Within PET-OMat-S (machine-learned potential), InGaAlP$_3$ (indium gallium aluminum phosphide) [No. 8] is found to have a lowest optical phonon frequency at Γ (imaginary shown as negative) of 78.00 cm-1.

Si2CGe [P3m1] was studied in r²SCAN, where its density of electronic states g(E) within roughly 0.4 eV on either side of the Fermi level equals 0.175 states/eV per atom.

Within r²SCAN, a (110) slab of RuFe$_2$Ni intermetallic [No. 123] (6.3 Å film) is found to have an E$_{vac}$ − E$_F$ of 4.78 eV.

Within r²SCAN, a (11$\bar{2}$0) slab of α-zirconium [No. 194] (4.8 Å film) is found to have an E$_{vac}$ − E$_F$ of 3.22 eV. Experiment gives Zr (P63/mmc) a work function of 4 eV.

Within revPBE, a (001) slab of rocksalt hafnium nitride [No. 225] (9.1 Å film) is found to have an E$_{vac}$ − E$_F$ of 1.64 eV. When HfN (Fm-3m) is measured, the work function is 3.7 eV.

Within revPBE+D3(BJ), Sn replacing Al (site 1 of 3) in GaAl$_2$P$_3$ (gallium aluminum phosphide) [No. 21] (1 in 8) (remark: doubtful: it includes the strain energy of another functional's geometry) is found to have a substitutional energy of 2.09 eV.

A (100) slab of HfNi$_2$Si$_2$ (hafnium nickel silicide) [No. 139] (5.6 Å film) was studied in PW91, where its density of electronic states g(E) within roughly 0.2 eV on either side of the Fermi level equals 0.747 states/eV per atom.

HgBa$_2$CuO$_4$ (mercury barium copper oxide) [No. 123] was studied in PBEsol, where its unit-cell parameter a equals 3.872 Å and its c equals 9.621 Å. In experiments on it, a = 3.86, c = 9.5 Å (Hg-1201).

Within r²SCAN, a (0001) film of Ce2O3 (about 12 Å thick, with Se for the outermost O) is found to have a magnetic moment of 0.40 μ_B/atom.

A sheet of Sb2SeTe2 [Pm] (1 layer) was studied in PBE+D3(BJ), where its hole conductivity effective mass (directional harmonic mean) equals 0.551 mₑ.

TiZrSnSiO8 [P-1] was studied in PBE, where its heat of formation equals -2.57 eV/atom.

A (010) slab of FeB-type titanium monosilicide (9.1 Å film) was studied in PBE, where its density of states at the Fermi energy equals 0.442 states/eV per atom.

A (010) slab of Bi$_2$Na$_2$S$_3$Te [No. 8] (4.2 Å film) was studied in PBE0@PBE, where its theoretical direct band gap equals 3.517 eV.

Within PBEsol, a (11$\bar{2}$0) slab of CdZnO$_2$ (cadmium zinc oxide) [No. 160] (10.1 Å film) is found to have a surface energy per unit area of 0.72 J/m2.

Within r²SCAN, a neutral O-site vacancy (site 2 of 6) in BiMg$_2$Sb$_3$O$_{12}$ [No. 35] (36-atom cell, from the pure elements) is found to have a formation energy of 3.97 eV.

Cu replacing Ru in RuCoAl$_2$ intermetallic [No. 225] (1 in 8) was studied in PBE, where its density of electronic states g(E) within roughly 0.4 eV on either side of the Fermi level equals 0.424 states/eV per atom.

Within LDA, a neutral Te-on-Ge antisite defect in Sc$_2$Ge$_2$Te$_5$ [No. 164] (36-atom cell, from the pure elements) (remark: doubtful: it includes the strain energy of another functional's geometry) is found to have a formation energy of 1.63 eV.

Ge replacing B in a sheet of boron antimonide (BSb) (1 in 16) was studied in RPBE, where its IP equals 4.42 eV.

Ca$_2$HfSnO$_6$ (calcium hafnium tin oxide) [No. 14] was studied in LDA, where its heat of formation equals -3.26 eV/atom.

Sb substituting for Ge (next to 1 Ge and 3 Si) in Ge3Si3C2 [P3m1] (1 in 12) was studied in r²SCAN, where its substitutional energy equals 1.51 eV.

A neutral S-site vacancy in wurtzite zinc sulphide [No. 186] (under -0.5% of biaxial strain in the (0001) plane, 36-atom cell, Zn-rich) was studied in PBE, where its formation energy equals 1.92 eV.

Within LAK, Sb replacing Se in Cd$_2$SeTe [No. 156] (1 in 9) (remark: doubtful: it includes the strain energy of another functional's geometry) is found to have a substitutional energy of 2.26 eV.

A neutral Ti vacancy in a sheet of SnMgTiTe4 (28-atom cell, from the pure elements) was studied in SevenNet-0 (machine-learned potential), where its formation energy equals 1.50 eV.

Neutral interstitial Cu in GaBP$_2$ [No. 160] (under +1.6% of biaxial strain in the (0001) plane ({111} on the underlying cubic axes), 28-atom cell, from the pure elements) was studied in MACE-MPA-0 (machine-learned potential), where its formation energy equals 0.93 eV.

Within SCAN, a neutral Pt-site vacancy in TiPtS$_4$ (titanium platinum sulfide) [No. 164] (24-atom cell, from the pure elements) (remark: doubtful: it includes the strain energy of another functional's geometry) is found to have a formation energy of 4.61 eV.

A 2D sheet of SnTaVS$_6$ (tin tantalum vanadium sulfide) [No. 149] (2 layers) was studied in LDA, where its magnetic moment equals 0.09 μ_B/atom.

Within LDA, AgCuAl intermetallic [No. 44] (remark: doubtful: it includes the strain energy of another functional's geometry) is found to have a heat of formation of -0.14 eV/atom.

Within PBE, BaSr3F4Cl4 [I4mm] is found to have a heat of formation of -3.26 eV/atom.

Nb3CN2 [P6322] was studied in PET-OMAD-S (machine-learned potential), where its G$_{VRH}$ equals 166.8 GPa, its Hill-averaged Young's modulus equals 421.9 GPa, its maximum phonon frequency at Γ (simulation cell) equals 741.1 cm-1 and its energy of mixing ΔE$_{mix}$ (reference states: NbN and NbC, both in space group P63/mmc) equals -31.81 meV atom⁻¹.

Within r²SCAN, LiCaSn intermetallic [No. 187] is found to have a density of electronic states g(E) within roughly 0.4 eV on either side of the Fermi level of 0.429 states/eV per atom.

Within r²SCAN, a (110) slab of Mn$_2$PdNi intermetallic (about 8 Å thick (on the ordered crystal's own axes), with Cr for the outermost Mn) is found to have a magnetic moment of 2.23 μ_B/atom.

NbSi3C4 [P3m1] was studied in PBEsol, where its density of electronic states g(E) within roughly 0.4 eV on either side of the Fermi level equals 0.311 states/eV per atom.